Calculated properties

- Cl-Si(100) surface (2×1, 1 Cl on each dimer atom), etch step Cl2(g) → Cl (held as an anion, near the surface but with no covalent bond to it) + Cl (on the site's own Si and its neighbour Si), with the surface's Si-Si parted (the first reaction of Cl2 near the Si-Ge back bond of (*Ge)(*Si)(*SiCl)SiCl; Ge in place of one of the site's Si neighbours), A_cell = 1.18 nm²: transition-state theory on r2SCAN+rVV10 (remark: this method missed its lab check on barriers; another bond may react more easily) log10 of the rate of passage through the TS in s⁻¹ per free site from the gas-phase reactant at 1 Torr and 25 °C -6.1, log10 of the rate of passage through the TS in s⁻¹ per free site from the gas-phase reactant at 1 Torr and 250 °C -2.4, log10 of the rate of passage through the TS in s⁻¹ per free site from the gas-phase reactant at 1 Torr and 600 °C -0.3, log10 k (k in s⁻¹, reaction from the adsorbed state, 25 °C) 0.9, log10 k (k in s⁻¹, reaction from the adsorbed state, 250 °C) 5.5
- α-cristobalite SiO2(101) slab with a surface concentration of 4.9 F atoms per nm², ligand transfer F* + SiBr(CH3)3 → Br* + SiF(CH3)3, which hands Br to a top Si atom (originally bonded to 3 O and 1 F), 1.63 nm² slab cell: transition-state theory on r2SCAN+rVV10 (remark: this method missed its lab check on barriers) lg(r/s⁻¹) per free surface site at 150 °C, starting from the gas at a pressure of 1 Torr -17.8, lg(r/s⁻¹) per free surface site at 250 °C, starting from the gas at a pressure of 1 Torr -14.3, lg(r/s⁻¹) per free surface site at 350 °C, starting from the gas at a pressure of 1 Torr -11.9, log10 of the surface reaction rate constant in s⁻¹ at 150 °C, from the adsorbed state -10.7, log10 of the surface reaction rate constant in s⁻¹ at 250 °C, from the adsorbed state -6.3, log10 of the surface reaction rate constant in s⁻¹ at 350 °C, from the adsorbed state -3.4
- otherwise H-terminated Ge(001)-(2×1), reaction Si2Cl6(g) → SiCl3* + SiCl3* (dissociative adsorption) at the two atoms of one dimer (bare Ge and bare Ge), in-plane supercell area 2.56 nm²: transition-state theory on r2SCAN+rVV10 (remark: this method missed its lab check on barriers; a higher saddle may lie on the way; a lower path may exist; other bonds change too) log rate (base 10, s⁻¹ per free site) with the gas at 1 Torr as the initial state, at 300 °C -3.7, log rate (base 10, s⁻¹ per free site) with the gas at 1 Torr as the initial state, at 400 °C -3.1, log rate (base 10, s⁻¹ per free site) with the gas at 1 Torr as the initial state, at 500 °C -2.7
- fluorinated monoclinic HfO2(-111), with 18.3 F per nm², ligand transfer F* + SiH4 → H* + SiH3F, which hands H to a top Hf atom (originally bonded to 5 F and 3 O), 1.31 nm² cell: transition-state theory on r2SCAN+rVV10 (remark: this method missed its lab check on barriers; the products lie above the transition state; the starting site has a lower form; the surface is metastable, as it has a lower form) lg(r/s⁻¹) per free surface site at 150 °C, starting from the gas at a pressure of 1 Torr -8.4, lg(r/s⁻¹) per free surface site at 250 °C, starting from the gas at a pressure of 1 Torr -6.4, lg(r/s⁻¹) per free surface site at 350 °C, starting from the gas at a pressure of 1 Torr -5.0, log10 of the surface reaction rate constant in s⁻¹ at 150 °C, from the adsorbed state -1.8, log10 of the surface reaction rate constant in s⁻¹ at 250 °C, from the adsorbed state 0.7, log10 of the surface reaction rate constant in s⁻¹ at 350 °C, from the adsorbed state 2.3
- clean Si(001)-(2×1) with the top three layers replaced by Ge, reaction SiH4(g) → SiH3* + H* (dissociative adsorption) at the two atoms of one dimer (bare Ge and bare Ge), in-plane supercell area 2.36 nm²: transition-state theory on rev-vdW-DF2//r2SCAN+rVV10 (remark: r2SCAN+rVV10 missed its lab check on barriers) log rate (base 10, s⁻¹ per free site) with the gas at 1 Torr as the initial state, at 400 °C -0.6, log rate (base 10, s⁻¹ per free site) with the gas at 1 Torr as the initial state, at 600 °C 0.4, log rate (base 10, s⁻¹ per free site) with the gas at 1 Torr as the initial state, at 800 °C 1.1, log rate (base 10, s⁻¹ per free site) with the gas at 1 Torr as the initial state, at 1000 °C 1.6, log10 of the surface reaction rate constant in s⁻¹, starting from the adsorbed state, at 400 °C 6.1, log10 of the surface reaction rate constant in s⁻¹, starting from the adsorbed state, at 600 °C 7.5
- β-Si3N4 (0001) surface with NH2 and NH densities of 6.0 and 6.0 nm⁻², respectively, reaction N-WCl4* + N2H4 → N-WCl3(NHNH2)* + HCl (co-reactant's ligand exchange; following N-H* + WCl5 → N-WCl4* + HCl; the grafted W is bonded to one N of the surface; one surface proton has also moved), in-plane supercell area 1.50 nm²: transition-state theory on RPBE//r2SCAN+rVV10 (remark: r2SCAN+rVV10 missed its lab check on barriers; a lower path may exist; this method's largest rise lies between other states) log rate (base 10, s⁻¹ per free site) with the gas at 1 Torr as the initial state, at 200 °C -4.3, log rate (base 10, s⁻¹ per free site) with the gas at 1 Torr as the initial state, at 300 °C -3.2, log rate (base 10, s⁻¹ per free site) with the gas at 1 Torr as the initial state, at 400 °C -2.4, log10 of the surface reaction rate constant in s⁻¹, starting from the adsorbed state, at 100 °C 1.1, log10 of the surface reaction rate constant in s⁻¹, starting from the adsorbed state, at 200 °C 3.7, log10 of the surface reaction rate constant in s⁻¹, starting from the adsorbed state, at 300 °C 5.4
- diamond(100)-(2×1) with H on both atoms of every dimer, one each, etch step (*C)2(*CH)CH + H(g) → (*C)(*CH)CH2 + *C• (H• breaking the C-C back bond), 1.01 nm² slab cell: transition-state theory on r2SCAN+rVV10 (remark: this method missed its lab check on barriers; semilocal DFT tends to lower or remove radicals' barriers) lg(r/s⁻¹) per free surface site at 25 °C, starting from the gas at a pressure of 1 Torr -21.0, lg(r/s⁻¹) per free surface site at 250 °C, starting from the gas at a pressure of 1 Torr -9.9, lg(r/s⁻¹) per free surface site at 600 °C, starting from the gas at a pressure of 1 Torr -4.0, log10 of the surface reaction rate constant in s⁻¹ at 25 °C, from the adsorbed state -16.1